Relaxed structures from a DFT study of S on P's site at the Ga core of the 30° Shockley partial in GaP (F-43m)

They can include metastable forms and reference structures, such as a clean host or a free molecule. Learned potentials proposed many of the starting structures, and made any amorphous part.

The defect in the perfect supercell (Ga288P287S), relaxed in r2SCAN:
576
Lattice="20.0321 -18.8864 0 20.0321 18.8864 0 0 0 15.4207" pbc="T T T"
P 20.031 -16.525 -0.001
Ga 22.259 -15.738 -0.001
P 22.257 -13.378 -0.001
Ga 17.807 -12.59 -0.001
Ga 24.483 -12.592 0
P 11.129 -10.23 -0.002
P 17.806 -10.23 0
P 24.483 -10.23 0.001
Ga 13.354 -9.442 -0.001
Ga 20.032 -9.443 0
Ga 26.707 -9.446 0.003
P 13.354 -7.082 -0.001
P 20.032 -7.082 0
P 26.706 -7.083 0.002
Ga 8.903 -6.295 -0.001
Ga 15.58 -6.295 0
Ga 22.257 -6.295 0.001
Ga 28.929 -6.304 0.011
P 8.903 -3.935 -0.001
P 15.58 -3.934 0
P 22.257 -3.935 0.001
P 35.609 -3.941 0.009
Ga 11.129 -3.148 -0.001
Ga 17.805 -3.148 0.001
Ga 24.48 -3.146 0.003
P 11.129 -0.787 0
P 17.806 -0.787 0.001
P 24.482 -0.787 0.001
P 37.838 -0.786 -0.001
Ga 0.003 0.001 -0.001
Ga 6.678 0 -0.001
Ga 13.355 -0.001 0
Ga 20.031 0 0.001
Ga 26.703 0.004 0.003
Ga 33.393 0.008 0.009
P 6.677 2.361 0
P 13.355 2.361 0.001
P 20.032 2.361 0.001
P 26.708 2.362 0
P 33.387 2.363 -0.001
Ga 8.903 3.147 0
Ga 15.58 3.147 0.001
Ga 22.257 3.148 0.001
Ga 28.932 3.151 0
Ga 35.614 3.151 0
P 8.903 5.509 0.001
P 15.581 5.509 0.001
P 22.258 5.508 0
P 28.935 5.509 -0.001
Ga 11.129 6.293 0.001
Ga 17.807 6.293 0
Ga 24.483 6.296 0
Ga 31.16 6.297 -0.001
P 11.129 8.657 0.002
P 17.808 8.655 0.001
P 24.484 8.656 -0.001
Ga 13.354 9.436 0
Ga 20.035 9.442 0
Ga 26.71 9.443 -0.001
P 13.361 11.81 0.011
P 20.034 11.802 0
P 26.71 11.804 -0.002
Ga 15.593 12.583 0
Ga 22.261 12.591 -0.001
Ga 31.114 -3.118 0.076
Ga 18.921 -15.737 1.927
P 18.919 -13.377 1.927
P 25.595 -13.378 1.928
Ga 14.467 -12.589 1.926
Ga 21.145 -12.59 1.927
P 14.467 -10.229 1.926
P 21.144 -10.23 1.928
P 27.82 -10.231 1.93
Ga 10.015 -9.443 1.926
Ga 16.693 -9.442 1.927
Ga 23.369 -9.443 1.929
P 10.016 -7.082 1.926
P 16.693 -7.082 1.927
P 23.37 -7.082 1.929
P 30.046 -7.086 1.933
Ga 12.241 -6.295 1.926
Ga 18.918 -6.295 1.928
Ga 25.594 -6.296 1.932
Ga 32.268 -6.304 1.938
P 5.564 -3.935 1.926
P 12.241 -3.934 1.927
P 18.919 -3.934 1.929
P 25.596 -3.936 1.928
P 32.284 -3.941 1.929
Ga 7.79 -3.148 1.926
Ga 14.467 -3.147 1.928
Ga 21.144 -3.147 1.929
Ga 27.82 -3.145 1.934
Ga 34.506 -3.139 1.937
P 1.113 -0.787 1.926
P 7.79 -0.787 1.927
P 14.467 -0.787 1.928
P 21.144 -0.787 1.929
P 27.823 -0.788 1.927
P 34.503 -0.783 1.931
Ga 3.339 0 1.926
Ga 10.016 0 1.927
Ga 16.693 0 1.929
Ga 23.369 0.001 1.929
Ga 30.045 -0.001 1.933
Ga 36.731 0.005 1.929
P 3.338 2.361 1.927
P 10.016 2.361 1.928
P 16.693 2.361 1.929
P 23.37 2.361 1.928
P 30.049 2.36 1.924
P 36.726 2.363 1.927
Ga 5.564 3.147 1.927
Ga 12.242 3.147 1.928
Ga 18.919 3.147 1.929
Ga 25.595 3.148 1.928
Ga 32.274 3.15 1.928
P 12.242 5.509 1.929
P 18.92 5.508 1.928
P 25.596 5.508 1.927
P 32.274 5.509 1.926
Ga 7.789 6.293 1.929
Ga 14.468 6.294 1.928
Ga 21.146 6.295 1.928
Ga 27.822 6.295 1.927
P 14.469 8.658 1.929
P 21.146 8.656 1.928
P 27.823 8.656 1.926
Ga 10.014 9.436 1.932
Ga 16.697 9.439 1.928
Ga 23.372 9.443 1.927
P 16.696 11.802 1.929
P 23.371 11.804 1.927
Ga 18.924 12.588 1.927
Ga 25.597 12.591 1.926
P 18.918 14.949 1.926
Ga 21.146 15.738 1.925
P 20.032 -16.525 3.854
Ga 22.259 -15.738 3.854
P 15.58 -13.376 3.854
P 22.257 -13.377 3.855
Ga 17.807 -12.589 3.854
Ga 24.483 -12.591 3.856
P 11.129 -10.23 3.854
P 17.806 -10.229 3.855
P 24.483 -10.23 3.856
Ga 13.355 -9.442 3.854
Ga 20.031 -9.443 3.855
Ga 26.707 -9.445 3.857
P 13.354 -7.082 3.854
P 20.032 -7.082 3.855
P 26.708 -7.084 3.857
Ga 8.903 -6.295 3.854
Ga 15.58 -6.295 3.855
Ga 22.257 -6.295 3.856
Ga 28.93 -6.297 3.861
P 8.903 -3.935 3.854
P 15.58 -3.934 3.855
P 22.259 -3.934 3.856
P 28.936 -3.936 3.856
P 35.615 -3.935 3.856
Ga 4.452 -3.148 3.853
Ga 11.129 -3.148 3.854
Ga 17.806 -3.147 3.856
Ga 24.482 -3.147 3.857
Ga 31.156 -3.143 3.859
P 4.451 -0.787 3.853
P 11.129 -0.787 3.855
P 17.806 -0.787 3.856
P 24.484 -0.787 3.856
P 31.163 -0.787 3.855
P 37.84 -0.787 3.855
Ga 0.003 0.001 3.854
Ga 6.678 -0.001 3.855
Ga 13.354 -0.001 3.855
Ga 20.032 0 3.856
Ga 26.707 0.001 3.857
Ga 33.387 0.006 3.859
P 6.677 2.361 3.855
P 13.354 2.361 3.856
P 20.032 2.361 3.856
P 26.71 2.36 3.854
P 33.387 2.363 3.854
Ga 8.903 3.146 3.855
Ga 15.58 3.147 3.856
Ga 22.257 3.148 3.856
Ga 28.934 3.148 3.854
Ga 35.614 3.151 3.854
P 8.903 5.508 3.856
P 15.58 5.509 3.856
P 22.258 5.508 3.856
P 28.936 5.507 3.854
Ga 11.128 6.293 3.856
Ga 17.807 6.294 3.856
Ga 24.483 6.296 3.855
Ga 31.16 6.296 3.854
P 11.129 8.655 3.858
P 17.807 8.656 3.856
P 24.484 8.656 3.854
Ga 13.354 9.44 3.858
Ga 20.033 9.442 3.855
Ga 26.71 9.444 3.854
P 13.356 11.802 3.858
P 20.033 11.803 3.855
P 26.709 11.804 3.853
Ga 15.582 12.59 3.855
Ga 22.259 12.591 3.854
P 22.257 14.952 3.853
Ga 17.81 15.74 3.855
Ga 18.92 -15.737 5.782
P 18.919 -13.377 5.782
P 25.596 -13.378 5.783
Ga 14.467 -12.589 5.781
Ga 21.145 -12.59 5.782
P 14.467 -10.229 5.782
P 21.144 -10.229 5.783
P 27.821 -10.231 5.784
Ga 10.016 -9.443 5.781
Ga 16.692 -9.442 5.782
Ga 23.369 -9.443 5.784
P 10.016 -7.082 5.782
P 16.693 -7.081 5.783
P 23.37 -7.082 5.784
P 30.049 -7.084 5.784
Ga 12.241 -6.295 5.782
Ga 18.918 -6.294 5.783
Ga 25.594 -6.295 5.784
Ga 32.273 -6.298 5.785
P 5.564 -3.935 5.781
P 12.241 -3.934 5.782
P 18.919 -3.934 5.784
P 25.597 -3.935 5.784
P 32.278 -3.937 5.784
Ga 7.79 -3.148 5.782
Ga 14.467 -3.147 5.783
Ga 21.145 -3.147 5.784
Ga 27.82 -3.147 5.784
Ga 34.503 -3.145 5.782
P 1.114 -0.787 5.782
P 7.79 -0.787 5.782
P 14.467 -0.786 5.783
P 21.145 -0.787 5.784
P 27.823 -0.787 5.783
P 34.502 -0.786 5.782
Ga 3.34 0 5.781
Ga 10.016 0 5.782
Ga 16.693 0 5.783
Ga 23.37 0 5.784
Ga 30.046 0.002 5.783
Ga 36.728 0.002 5.781
P 3.338 2.361 5.782
P 10.015 2.361 5.783
P 16.693 2.361 5.784
P 23.371 2.36 5.783
P 30.049 2.36 5.782
P 36.726 2.362 5.781
Ga 5.564 3.147 5.783
Ga 12.242 3.146 5.784
Ga 18.919 3.147 5.784
Ga 25.596 3.147 5.783
Ga 32.273 3.15 5.782
P 12.242 5.508 5.784
P 18.919 5.508 5.783
P 25.597 5.508 5.782
P 32.274 5.51 5.782
Ga 7.789 6.294 5.784
Ga 14.468 6.294 5.784
Ga 21.146 6.295 5.783
Ga 27.822 6.295 5.781
P 14.468 8.656 5.784
P 21.146 8.655 5.782
P 27.823 8.656 5.781
Ga 10.015 9.44 5.784
Ga 16.695 9.441 5.783
Ga 23.372 9.443 5.782
P 16.695 11.803 5.783
P 23.371 11.804 5.782
Ga 18.921 12.59 5.782
Ga 25.597 12.591 5.781
P 18.92 14.951 5.781
Ga 21.146 15.739 5.781
P 20.032 -16.525 7.709
Ga 22.259 -15.738 7.709
P 15.581 -13.376 7.708
P 22.257 -13.377 7.71
Ga 17.807 -12.589 7.709
Ga 24.483 -12.591 7.71
P 11.129 -10.23 7.709
P 17.806 -10.229 7.71
P 24.483 -10.23 7.711
Ga 13.354 -9.442 7.709
Ga 20.032 -9.442 7.71
Ga 26.707 -9.445 7.711
P 13.354 -7.082 7.709
P 20.032 -7.082 7.711
P 26.708 -7.083 7.712
Ga 8.903 -6.295 7.709
Ga 15.58 -6.295 7.71
Ga 22.257 -6.295 7.711
Ga 28.93 -6.297 7.707
P 8.903 -3.934 7.709
P 15.58 -3.934 7.711
P 22.259 -3.934 7.711
P 28.936 -3.936 7.712
P 35.615 -3.935 7.708
Ga 4.452 -3.148 7.709
Ga 11.129 -3.148 7.71
Ga 17.805 -3.147 7.711
Ga 24.483 -3.147 7.712
Ga 31.155 -3.144 7.708
P 4.451 -0.787 7.709
P 11.129 -0.787 7.71
P 17.806 -0.787 7.711
P 24.484 -0.787 7.712
P 31.163 -0.787 7.71
P 37.84 -0.786 7.708
Ga 0.003 0.001 7.709
Ga 6.678 -0.001 7.71
Ga 13.355 0 7.711
Ga 20.031 0 7.711
Ga 26.707 0.001 7.71
Ga 33.387 0.005 7.705
P 6.677 2.361 7.71
P 13.355 2.361 7.711
P 20.032 2.361 7.711
P 26.71 2.361 7.71
P 33.388 2.363 7.708
Ga 8.903 3.146 7.711
Ga 15.58 3.147 7.712
Ga 22.257 3.148 7.711
Ga 28.934 3.149 7.709
Ga 35.614 3.151 7.708
P 8.903 5.508 7.711
P 15.58 5.51 7.712
P 22.258 5.508 7.71
P 28.935 5.508 7.709
Ga 11.129 6.293 7.711
Ga 17.807 6.295 7.711
Ga 24.483 6.296 7.709
Ga 31.16 6.297 7.709
P 11.129 8.655 7.711
P 17.807 8.656 7.71
P 24.484 8.656 7.709
Ga 13.354 9.44 7.711
Ga 20.034 9.443 7.71
Ga 26.71 9.443 7.709
P 13.357 11.803 7.71
P 20.033 11.803 7.709
P 26.709 11.804 7.708
Ga 15.582 12.59 7.71
Ga 22.259 12.591 7.709
P 22.257 14.952 7.709
Ga 17.81 15.741 7.708
Ga 18.92 -15.737 9.636
P 18.919 -13.377 9.637
P 25.596 -13.378 9.638
Ga 14.467 -12.589 9.636
Ga 21.145 -12.59 9.637
P 14.467 -10.229 9.637
P 21.144 -10.229 9.638
P 27.821 -10.231 9.639
Ga 10.016 -9.443 9.637
Ga 16.693 -9.442 9.637
Ga 23.37 -9.443 9.638
P 10.016 -7.082 9.637
P 16.693 -7.082 9.638
P 23.37 -7.082 9.639
P 30.046 -7.086 9.635
Ga 12.241 -6.295 9.637
Ga 18.919 -6.294 9.638
Ga 25.594 -6.296 9.638
Ga 32.268 -6.304 9.629
P 5.564 -3.935 9.636
P 12.241 -3.934 9.637
P 18.919 -3.934 9.639
P 25.597 -3.935 9.642
P 32.284 -3.941 9.637
Ga 7.79 -3.148 9.637
Ga 14.467 -3.147 9.638
Ga 21.145 -3.147 9.639
Ga 27.821 -3.145 9.633
Ga 34.506 -3.14 9.628
P 1.113 -0.787 9.637
P 7.79 -0.787 9.637
P 14.467 -0.787 9.638
P 21.144 -0.787 9.639
P 27.823 -0.788 9.64
P 34.503 -0.783 9.633
Ga 3.34 0 9.637
Ga 10.016 0 9.637
Ga 16.693 0 9.639
Ga 23.369 0.001 9.638
Ga 30.045 0 9.632
Ga 36.731 0.004 9.634
P 3.338 2.361 9.637
P 10.016 2.361 9.638
P 16.693 2.361 9.639
P 23.37 2.361 9.638
P 30.049 2.36 9.638
P 36.726 2.363 9.636
Ga 5.564 3.147 9.638
Ga 12.242 3.147 9.639
Ga 18.919 3.147 9.639
Ga 25.595 3.148 9.637
Ga 32.274 3.15 9.634
P 12.242 5.509 9.639
P 18.92 5.508 9.638
P 25.597 5.508 9.637
P 32.274 5.509 9.637
Ga 7.789 6.294 9.638
Ga 14.468 6.295 9.64
Ga 21.146 6.295 9.638
Ga 27.822 6.296 9.636
P 14.469 8.659 9.639
P 21.146 8.655 9.637
P 27.823 8.656 9.636
Ga 10.014 9.437 9.637
Ga 16.698 9.44 9.638
Ga 23.372 9.443 9.637
P 16.697 11.802 9.636
P 23.371 11.804 9.636
Ga 18.924 12.589 9.637
Ga 25.597 12.591 9.636
P 18.919 14.95 9.636
Ga 21.147 15.739 9.637
Ga 31.116 -3.114 11.492
P 20.031 -16.526 11.564
Ga 22.258 -15.739 11.565
P 15.58 -13.377 11.564
P 22.258 -13.377 11.565
Ga 17.807 -12.59 11.565
Ga 24.484 -12.591 11.566
P 11.129 -10.23 11.564
P 17.806 -10.23 11.565
P 24.483 -10.23 11.566
Ga 13.355 -9.442 11.564
Ga 20.031 -9.443 11.566
Ga 26.707 -9.446 11.565
P 13.355 -7.082 11.564
P 20.032 -7.082 11.566
P 26.708 -7.083 11.567
Ga 8.903 -6.295 11.564
Ga 15.58 -6.295 11.565
Ga 22.257 -6.295 11.566
Ga 28.93 -6.304 11.557
P 8.903 -3.935 11.565
P 15.58 -3.934 11.565
P 22.257 -3.935 11.567
P 28.93 -3.942 11.575
P 35.611 -3.942 11.554
Ga 4.453 -3.148 11.564
Ga 11.129 -3.148 11.565
Ga 17.806 -3.148 11.566
Ga 24.479 -3.146 11.566
P 4.452 -0.787 11.564
P 11.129 -0.787 11.565
P 17.806 -0.787 11.566
P 24.482 -0.786 11.567
P 31.166 -0.778 11.573
P 37.838 -0.787 11.563
Ga 0.004 0.001 11.564
Ga 6.678 0 11.565
Ga 13.355 -0.001 11.566
Ga 20.031 0 11.566
Ga 26.703 0.004 11.563
Ga 33.393 0.009 11.555
P 6.677 2.361 11.566
P 13.355 2.361 11.566
P 20.032 2.361 11.566
P 26.708 2.362 11.565
P 33.387 2.364 11.564
Ga 8.903 3.147 11.566
Ga 15.58 3.147 11.566
Ga 22.257 3.148 11.566
Ga 28.932 3.151 11.564
Ga 35.614 3.151 11.562
P 8.903 5.509 11.566
P 15.581 5.509 11.567
P 22.258 5.508 11.566
P 28.935 5.509 11.564
Ga 11.129 6.293 11.566
Ga 17.808 6.293 11.566
Ga 24.483 6.296 11.565
Ga 31.16 6.297 11.564
P 11.129 8.658 11.566
P 17.809 8.655 11.565
P 24.484 8.656 11.564
Ga 13.353 9.437 11.569
Ga 20.035 9.442 11.565
Ga 26.71 9.444 11.564
P 13.36 11.811 11.558
P 20.034 11.803 11.564
P 26.709 11.804 11.564
Ga 15.593 12.582 11.565
Ga 22.26 12.591 11.564
P 22.258 14.951 11.564
Ga 17.814 15.742 11.566
Ga 18.919 -15.739 13.492
P 18.918 -13.379 13.492
P 25.597 -13.376 13.494
Ga 14.467 -12.589 13.492
Ga 21.144 -12.591 13.492
P 14.467 -10.229 13.492
P 21.144 -10.23 13.493
P 27.821 -10.227 13.495
Ga 10.016 -9.443 13.492
Ga 16.693 -9.442 13.492
Ga 23.369 -9.443 13.494
P 10.016 -7.082 13.492
P 16.693 -7.082 13.493
P 23.37 -7.082 13.494
P 30.04 -7.075 13.495
Ga 32.276 -6.387 13.496
Ga 12.241 -6.295 13.492
Ga 18.918 -6.295 13.494
Ga 25.595 -6.296 13.495
P 5.565 -3.935 13.492
P 12.242 -3.934 13.493
P 18.918 -3.934 13.494
P 25.593 -3.935 13.495
S 32.276 -3.936 13.494
Ga 7.79 -3.148 13.492
Ga 14.467 -3.147 13.493
Ga 21.143 -3.147 13.494
Ga 27.811 -3.14 13.494
Ga 34.591 -3.119 13.491
P 1.113 -0.787 13.492
P 7.79 -0.787 13.493
P 14.467 -0.787 13.493
P 21.144 -0.787 13.494
P 27.817 -0.784 13.493
P 34.491 -0.781 13.492
Ga 3.34 0.001 13.491
Ga 10.016 0 13.493
Ga 16.693 0 13.494
Ga 23.369 0.001 13.494
Ga 30.037 0.008 13.493
Ga 36.733 0 13.492
P 3.339 2.361 13.492
P 10.016 2.361 13.493
P 16.693 2.361 13.494
P 23.37 2.361 13.494
P 30.047 2.363 13.492
P 36.722 2.361 13.491
Ga 5.565 3.148 13.493
Ga 12.242 3.146 13.494
Ga 18.92 3.147 13.494
Ga 25.595 3.149 13.493
Ga 32.273 3.15 13.492
P 12.242 5.509 13.494
P 18.92 5.508 13.493
P 25.596 5.509 13.492
P 32.273 5.509 13.492
Ga 7.791 6.296 13.494
Ga 14.468 6.293 13.494
Ga 21.146 6.294 13.493
Ga 27.822 6.296 13.492
P 14.469 8.657 13.494
P 21.147 8.655 13.493
P 27.822 8.657 13.492
Ga 10.018 9.437 13.495
Ga 16.698 9.437 13.493
Ga 23.373 9.442 13.492
P 16.699 11.8 13.493
P 23.372 11.803 13.492
Ga 18.927 12.589 13.492
Ga 25.598 12.591 13.492
P 18.919 14.95 13.492
Ga 21.148 15.739 13.492
P 15.58 -13.377 15.419
P 28.928 -3.942 15.414
Ga 4.453 -3.148 15.419
P 4.452 -0.787 15.419
P 31.166 -0.78 15.413
P 22.258 14.951 15.419
Ga 17.813 15.743 15.418
